Simulation summary

monoclinic Ga4In2N3Sb3 (space group Cm, monoclinic)
functional: PBEsol+D3(BJ)
remark: doubtful: it includes the strain energy of another functional's geometry
ΔHf: 0.06 eV per atom

wurtzite ZnSe (space group P6_3mc, hexagonal)
functional: RPBE
ΔHf: -0.68 eV per atom
experiment: ZnSe (F-43m): formation enthalpy -163 kJ/mol, or -0.8447 eV/atom (298 K)

InGaAlP3 (space group Cm)
functional: DFT-PBEsol
ΔHf: -0.39 eV per atom

SnS (space group P63/mmc)
functional: PET-MAD-S 1.6 (machine-learned potential)
remark: doubtful: it includes the strain energy of another functional's geometry
ΔHf: -0.35 eV per atom
experiment: SnS (Pnma): formation enthalpy -100 kJ/mol (298 K)

tetragonal ordered InTe0.6S0.4 (space group I4/mmm, tetragonal)
functional: PET-OMAD-S (machine-learned potential)
ΔHf: -0.33 eV per atom

tetragonal CuInBi (space group I4mm, tetragonal)
functional: PET-OMat-S (machine-learned potential)
remark: doubtful: it includes the strain energy of another functional's geometry
ΔHf: 0.17 eV per atom

monoclinic In2GaAl3N3As3 (space group Cm, monoclinic)
functional: SevenNet-l3i5 (machine-learned potential)
ΔHf: -0.26 eV per atom

rock-salt VN (space group Fm-3m)
functional: MS2
remark: doubtful: it includes the strain energy of another functional's geometry
ΔHf: -0.99 eV per atom
experiment: formation enthalpy -217.3 kJ/mol (B1)